Calculated properties

EAM (force field) predicts that Co4Pt3 (space group I4/mmm) has a compression modulus of 208 GPa.